Simulation summary

| Formula | Symmetry | System | Method | Remark | Result |
|---|---|---|---|---|---|
| MgK2ZnF6 | Fm-3m | - | optB86b-vdW | doubtful | hole mass (harmonic mean over directions) 4.679 m_e |
| Fe7Al2 | P-3m1 | +1.2% biaxial strain in the (0001) plane | optB88-vdW | - | calculated band gap 0.00 eV |